crystal  space group  functional  remark  result
HfW2C2  C2/m  HISS  -  density of states within about 0.4 eV of the Fermi energy 0.330 states/eV per atom
ordered Sn0.5Ge0.25Si0.25  C2  PET-OMat-S (machine-learned potential)  without LO-TO splitting  top zone-centre optical mode 411 cm⁻¹